PBE+D3(BJ) predicts that a 2D sheet of Sn2Ge2H (outermost H replaced by Br) has an E_vac − EF of 5.45 eV.
WC predicts that the (100) surface of tetragonal ZnCu2 in I4/mmm, no. 139 (5.3 Å thick film) (remark: doubtful: it includes the strain energy of another functional's geometry) has a surface energy of 1.57 J m-2.
HSE06 predicts that a neutral Ge vacancy (site 3 of 3) in a sheet of GeP (36-atom cell) (remark: doubtful) has an E_vac − E_CBM of 4.90 eV.
r²SCAN+rVV10 gives the (100) surface of orthorhombic Fe2ThCSi in Cmcm, no. 63 (5.8 Å thick film) (remark: doubtful) an E_vac − EF of 3.97 eV.
AM05 predicts that the (110) surface of WNi in P4/mmm (5.6 Å film) has an E_vac − EF of 3.90 eV.
r²SCAN+SOC predicts that the (110) surface of tetragonal ordered Hf0.25Ti0.75 in P4/mmm, no. 123 (4.2 Å thick film) has an E_vac − EF of 3.98 eV.
PBEsol gives the (100) surface of tetragonal TaScO4 in I-4m2, no. 119 (3.9 Å thick film) an E_vac − E_CBM of 3.23 eV.
PBE+D3(BJ) gives monoclinic Sn2ZrHfS8 in Pm, no. 6 a volume per atom of 22.3 Å^3/atom.
PBEsol predicts that the (110) surface of chalcopyrite CdGeAs2 in I-42d, no. 122 (4.2 Å thick film) has a surface energy of 0.49 J m-2.
r2SCAN predicts that neutral lanthanum on the rhodium site in hexagonal Rh3LaB2 in P6/mmm, no. 191 (36-atom simulation cell, with respect to the elemental phases) has a formation enthalpy of 3.38 eV.
r2SCAN gives the (100) surface of orthorhombic NiHfSi2 in Pmn21, no. 31 (7.7 Å thick film) (remark: doubtful: it includes the strain energy of another functional's geometry) a surface energy of 1.43 J m-2.
PBEsol gives a lanthanum-for-zirconium substitution in orthorhombic ZrMg2O4 in Imma, no. 74 (on 1 of 4 sublattice sites) (remark: doubtful: the moment doesn't fit the electron count, so bands are partly filled on this k-mesh) a cell spin magnetic moment of 0.853 Bohr magnetons and a max. atomic spin moment ms of 0.272 Bohr magnetons.
PBEsol+D3 predicts that triclinic ordered Si0.5Ge0.5O2 in P1, no. 1 (remark: doubtful: it includes the strain energy of another functional's geometry) has a ΔH_mix relative to SiO2 (P1) and GeO2 (P1) of 9.157 meV atom⁻¹.
PBEsol gives a substitutional cesium atom in body-centered cubic Sr (doped with 6.25% cesium) a lattice parameter along the a axis of 4.724 angstrom, a mean dopant–neighbour distance over the 8 closest atoms of 4.185 angstrom and a ΔV/V (per-atom volumes) of 3.086 %.
r2SCAN predicts that orthorhombic NbW in Cmmm, no. 65 has a computed energy gap of 0.00 eV.
PBE predicts that the (10-10) surface of trigonal ordered Ta0.5Nb0.5N in P-3m1, no. 164 (10.1 Å thick film) has a surface energy of 1.55 J m-2.
PBE predicts that the (110) surface of cubic ScKRb2H6 in Fm-3m, no. 225 (6.5 Å thick film) has a slab thickness between the outermost nuclei of 4.981 angstrom and a shortest interatomic distance of 1.946 angstrom.
PBEsol+D3(BJ) predicts that the (11-20) surface of wurtzite AlP in P63mc, no. 186 (3.9 Å thick film) has an IP of 6.00 eV.
PBEsol gives WTi3O8 in C222 a computed energy gap of 0.00 eV.
LDA predicts that the (101) surface of tetragonal FeZr2 in I4/mcm, no. 140 (10.4 Å thick film) (remark: doubtful: it includes the strain energy of another functional's geometry) has a surface energy of 2.14 J m-2.
HSE06 gives a (001)-oriented film of TiO2 (~9 Å thick) a computed lowest direct band-gap energy E_dir of 4.352 eV.
PET-OMat-S (machine-learned potential) predicts that MgCd2PAs in P3m1 has an E_form of -0.20 eV per atom.
PBE gives the (010) surface of monoclinic Al2In3P4Sb in Cm, no. 8 (6.2 Å thick film) an E_vac − E_CBM of 4.77 eV.
vdW-DF-C09 gives a bismuth-for-tin substitution in monoclinic SnZrSe4 in P2/m, no. 10 (on 1 of 4 sublattice sites) (remark: doubtful: it includes the strain energy of another functional's geometry) an energy of substitution of 0.31 eV.